DFT results

MS2 gives the (0 0 1) surface of Ta$_3$Ge$_4$Si$_2$ in C2 (20.0 Å thick layer) a work function φ of 4.36 eV.

SevenNet-0 (machine-learned potential) predicts that ordered Cd$_{0.75}$Zn$_{0.25}$Se in P-43m has a ΔE$_f$ of -0.65 eV atom⁻¹.

MS2 predicts that the (0001) surface of hcp Ag in P63/mmc (9.5 Å film) has a D(E) averaged from about 0.2 eV below to about 0.2 eV above E$_F$ of 0.309 states/eV per atom.

GGA-PBE predicts that the point defect Ru$_\text{Fe}$ in FeScGe in P31m (on 1 of 9 sublattice sites) has a D(E) averaged from about 0.4 eV below to about 0.4 eV above E$_F$ of 0.868 states/eV per atom, a spin polarization around the Fermi energy of -39.95 %, a M$_{tot}$ per cell of 14.72 Bohr magnetons and a highest spin magnetic moment among all atomic sites of 2.142 Bohr magnetons.

GGA-PBEsol gives rock salt LaSb in Fm-3m a D(E) averaged from about 0.4 eV below to about 0.4 eV above E$_F$ of 0.181 states/eV per atom.

DFT-LDA predicts that a sheet of GeSb2Te4 in R3m (1 layer) (remark: doubtful) has an ionization potential of 4.82 eV.

GGA-PBE predicts that the (0 1 0) surface of ordered LiGa$_{0.5}$Al$_{0.5}$O$_2$ in C2/m (4.3 Å thick layer) has a γ$_{surf}$ of 1.76 J m⁻².

GGA-PBEsol predicts that the (1 1 0) surface of InP (4.2 Å thick layer) has an electron affinity of 3.65 eV. As measured, the (110) surface of InP (F-43m) has an electron affinity of 4.38 eV (single crystal, (110) face, photoelectric threshold minus gap).

GGA-PBEsol predicts that the (0 0 1) surface of Ni (12.1 Å thick layer) has an average distance from each atom to its closest neighbor of 2.424 Å, a film thickness t from the outermost nuclear positions of 10.30 Å and a shortest interatomic contact of 2.406 Å.

DFT-LDA gives ordered TaMoS$_{3.5}$Te$_{0.5}$ in Cm (remark: doubtful) a D(E) averaged from about 0.4 eV below to about 0.4 eV above E$_F$ of 0.429 states/eV per atom.

r²SCAN predicts that the (0 0 1) surface of CsI$_3$ in Pnma (10.1 Å thick layer) has an ionization potential of 6.17 eV.

r²SCAN predicts that GeSb2STe3 in R3m (remark: doubtful: it includes the strain energy of another functional's geometry) has a ΔE$_f$ of -0.13 eV atom⁻¹.

LAK predicts that the (0 1 0) surface of ordered Mg$_{0.25}$Cd$_{0.25}$Zn$_{0.5}$Te in Cm (4.4 Å thick layer) has a computed lowest direct bandgap of 2.747 eV.

GGA-PBEsol predicts that Na3Li3Cl4Br2 in C2/m has an average electronic part of the relative permittivity of 2.921 and a static refractive index n(0) averaged over directions of 1.709.

GGA-PBE gives the (0 0 1) surface of monoclinic HfO$_2$ (10.3 Å thick layer) an electron affinity of 3.37 eV. In the lab, HfO2 (phase not stated) shows an electron affinity of 2.7 eV.

PBE+D3 gives the (1 1 0) surface of tetragonal SrSi$_2$ (6.3 Å thick layer) a D(E) averaged from about 0.2 eV below to about 0.2 eV above E$_F$ of 0.348 states/eV per atom.

r²SCAN gives the (11-20) surface of ordered AlP$_{0.5}$As$_{0.5}$ in R-3m (16.4 Å thick layer) a work function φ of 4.75 eV.

GGA-PBE predicts that the (11-20) surface of SiPb in P6$_3$mc (4.4 Å thick layer) has a γ$_{surf}$ of 0.48 J m⁻².

DFT-LDA gives ScLa in P4/mmm a bulk modulus K of 41 GPa.

r²SCAN gives ordered HfSi$_{0.5}$Ge$_{0.5}$O$_4$ in Immm (remark: doubtful: it includes the strain energy of another functional's geometry) a ΔE$_f$ of -3.01 eV atom⁻¹.

GGA-PBE gives the point defect Fe$_\text{Mn}$ in MnB$_2$ in P6/mmm (on 1 of 8 sublattice sites) (remark: not the ground state) a D(E) averaged from about 0.4 eV below to about 0.4 eV above E$_F$ of 0.406 states/eV per atom, a spin polarization around the Fermi energy of -4.44 %, a M$_{tot}$ per cell of 14.19 Bohr magnetons and a highest spin magnetic moment among all atomic sites of 1.851 Bohr magnetons.

PBE+D3(BJ) gives rhombohedral MoS$_2$ a computed lowest direct bandgap of 1.786 eV.

PET-OMat-S+D3(BJ) (machine-learned potential) gives a sheet of In6Se5S in Cm (1 layer) a cleavage energy E$_{cl}$ of 0.31 J m⁻².

GGA-PBE predicts that the point defect Ge$_\text{S}^{0}$ in a sheet of GeS (32-site supercell) has an electron affinity of 4.19 eV.